Within HSE06, the Al-Ta pair (Al_Zr–Ta_Zr) in monoclinic zirconium(IV) oxide in P2₁/c (charge -1, spin 1/2, about C1 symmetry, nucleus: Zr with 7 O at 2.06 to 2.34 Å, 3.24 Å from the atom with the most spin) is found to have a net unpaired spin inside the atomic Voronoi polyhedron of 0.068 electrons, an atomic s spin population ρ_s (PAW sphere) of 0.004 electrons, an atomic d spin population ρ_d (PAW sphere) of 0.047 electrons and a f-orbital spin population in the atom's PAW sphere of 0.001 electrons. The complex formed by vanadium replacing Si and a C vacancy defect in 4H-carborundum (4H polytype, charge +1, spin 1, on the hexagonal site of C and the hexagonal site of Si, about C3v symmetry, nucleus: Si with 4 C at 1.88 to 1.91 Å, 5.23 Å from the atom with the most spin, mean of 6 alike) was studied in DD-PBE0 on HSE06 geometries, where its net unpaired spin inside the atomic Voronoi polyhedron equals 0.005 electrons. Within r²SCAN on HSE06 geometries, N on O's site next to interstitial Li in monoclinic HfO2 in P21/c (charge -1, spin 1/2, on the O site with 4 Hf at a mean 2.20 Å, about C1 symmetry, nucleus: Hf with 7 O at 2.04 to 2.26 Å, 5.76 Å from the atom with the most spin) (remark: this charge is never the stable one) is found to have a net unpaired spin inside the atomic Voronoi polyhedron of 0.016 electrons. The vacancy-H pair (Vac_Ge–Hᵢ) in alpha-germanium (at the measured lattice, charge 0, spin 1/2, about Cs symmetry, nucleus: Ge with 4 Ge at 2.44 to 2.49 Å, 5.89 Å from the atom with the most spin, mean of 2 alike) was studied in r²SCAN on HSE06 geometries (remark: probably depends on the cell's size; sensitive to the k-mesh), where its net unpaired spin inside the atomic Voronoi polyhedron equals 0.034 electrons. The Zn-Li pair (Zn_Si–Liᵢ) in c-elemental silicon (charge 0, spin 1/2, about C1 symmetry, nucleus: Si with 4 Si at 2.36 to 2.37 Å, 5.91 Å from the atom with the most spin) was studied in DD-PBE0 on HSE06 geometries (remark: probably depends on the cell's size), where its net unpaired spin inside the atomic Voronoi polyhedron equals 0.030 electrons. A vacancy of Ga next to interstitial H in zinc-blende GaP in F-43m (charge 0, spin 1, about C3v symmetry, nucleus: P with 3 Ga at 2.34 to 2.36 Å, with the most spin, mean of 3 alike) was studied in HSE06, where its net unpaired spin inside the atomic Voronoi polyhedron equals 0.441 electrons, its atomic s spin population ρ_s (PAW sphere) equals 0.024 electrons and its p-orbital spin population in the atom's PAW sphere equals 0.242 electrons. Within HSE06, Ga replacing P (Ga_P) in cubic indium monophosphide in F-43m (charge 0, spin 1, about C3v symmetry, nucleus: P with 4 In at 2.56 to 2.57 Å, 4.18 Å from the atom with the most spin, mean of 6 alike) (remark: the ground state is unsure) is found to have a net unpaired spin inside the atomic Voronoi polyhedron of 0.070 electrons, an atomic s spin population ρ_s (PAW sphere) of 0.004 electrons, a p-orbital spin population in the atom's PAW sphere of 0.037 electrons and an atomic d spin population ρ_d (PAW sphere) of 0.001 electrons. The Hf-Sr pair (Hf_La–Sr_La) in A-lanthanum sesquioxide (charge +1, spin 1/2, about C1 symmetry, nucleus: Hf with 5 O at 2.01 to 2.12 Å, part of the defect, 3.1 Å from the atom with the most spin) was studied in DD-PBE0 on HSE06 geometries (remark: a lower, rearranged state exists), where its net unpaired spin inside the atomic Voronoi polyhedron equals -0.011 electrons. Within HSE06, the Y-vacancy pair (Y_Hf–Vac_O) in hafnon (hafnium(IV) silicate) (charge 0, spin 1/2, about Cs symmetry, nucleus: Hf with 8 O at 2.09 to 2.27 Å, 3.64 Å from the atom with the most spin) (remark: this charge is never the stable one) is found to have a net unpaired spin inside the atomic Voronoi polyhedron of 0.010 electrons, an atomic s spin population ρ_s (PAW sphere) of 0.001 electrons, a p-orbital spin population in the atom's PAW sphere of 0.001 electrons and an atomic d spin population ρ_d (PAW sphere) of 0.007 electrons. Within HSE06, F on O's site next to W on Hf's site in HfZrO4 in Pc (polar orthorhombic phase, Hf and Zr in alternate (001) planes, charge +1, spin 1, on the O site with 2 Hf and 1 Zr at a mean 2.11 Å, about C1 symmetry, nucleus: Zr with 7 O at 2.03 to 2.29 Å, 3.38 Å from the atom with the most spin) is found to have a net unpaired spin inside the atomic Voronoi polyhedron of 0.005 electrons, an atomic s spin population ρ_s (PAW sphere) of 0.003 electrons and an atomic d spin population ρ_d (PAW sphere) of 0.003 electrons. Cd replacing Si (Cd_Si) in β-trisilicon tetranitride (charge 0, spin 1, about Cs symmetry, nucleus: Cd with 4 N at 2.03 to 2.13 Å, part of the defect, 2.1 Å from the atom with the most spin) was studied in PBEsol on HSE06 geometries, where its net unpaired spin inside the atomic Voronoi polyhedron equals 0.042 electrons. The Ag-N pair (Ag_Zn–N_O) in wurtzite zinc monoxide (charge 0, spin 1, about C1 symmetry, nucleus: Ag with 1 N at 2.02 Å and 3 O at 2.15 to 2.25 Å, part of the defect, 2.02 Å from the atom with the most spin) was studied in HSE06 (remark: the ground state is unsure), where its net unpaired spin inside the atomic Voronoi polyhedron equals 0.436 electrons, its atomic s spin population ρ_s (PAW sphere) equals 0.001 electrons, its p-orbital spin population in the atom's PAW sphere equals 0.015 electrons, its atomic d spin population ρ_d (PAW sphere) equals 0.388 electrons and its f-orbital spin population in the atom's PAW sphere equals 0.002 electrons. Within DD-PBE0 on HSE06 geometries, Hf on Y's site next to N on O's site in cubic Y2O3 in Ia-3 (charge -1, spin 1/2, on the Y site with 6 O at a mean 2.28 Å, about C1 symmetry, nucleus: Y with 6 O at 2.28 to 2.36 Å, with the most spin) is found to have a net unpaired spin inside the atomic Voronoi polyhedron of 0.174 electrons. Within HSE06, Hf on Al's site next to Si on Al's site in θ-Al2O3 in C2/m (charge -1, spin 1/2, on the Al site with 4 O at a mean 1.77 Å and the Al site with 6 O at a mean 1.93 Å, about Cs symmetry, nucleus: Si with 4 O at 1.68 to 2.11 Å, part of the defect, 2.63 Å from the atom with the most spin) is found to have a net unpaired spin inside the atomic Voronoi polyhedron of 0.010 electrons, an atomic s spin population ρ_s (PAW sphere) of 0.002 electrons and a p-orbital spin population in the atom's PAW sphere of 0.001 electrons. Au on Si's site in zinc-blende SiGe in F-43m (an ordered alloy, charge +1, spin 1, about C1 symmetry, nucleus: Ge with 3 Si at 2.38 to 2.41 Å and 1 Au at 2.49 Å, 2.49 Å from the atom with the most spin) was studied in DD-PBE0 on HSE06 geometries (remark: the ground state is unsure), where its net unpaired spin inside the atomic Voronoi polyhedron equals 0.199 electrons. Within r²SCAN on HSE06 geometries, Au on C's site in C in Fd-3m (charge +1, spin 1, about C3v symmetry, nucleus: C with 4 C at 1.52 to 1.55 Å, 3.94 Å from the atom with the most spin, mean of 6 alike) is found to have a net unpaired spin inside the atomic Voronoi polyhedron of 0.035 electrons. Within DD-PBE0 on HSE06 geometries, the C-C pair (C_N–C_N) in disilicon dinitride oxide (Si₂N₂O) in Cmc2₁ (charge 0, spin 1, about C1 symmetry, nucleus: Si with 1 O at 1.63 Å, 2 N at 1.72 to 1.73 Å and 1 C at 1.80 Å, 3.55 Å from the atom with the most spin) is found to have a net unpaired spin inside the atomic Voronoi polyhedron of 0.018 electrons. The Mg-Li pair (Mg_Si–Liᵢ) in alpha-quartz silicon(IV) oxide (charge +1, spin 1, about C2 symmetry, nucleus: Si with 4 O at 1.60 to 1.63 Å, 3.69 Å from the atom with the most spin, mean of 2 alike) was studied in DD-PBE0 on HSE06 geometries (remark: the ground state is unsure), where its net unpaired spin inside the atomic Voronoi polyhedron equals 0.000 electrons.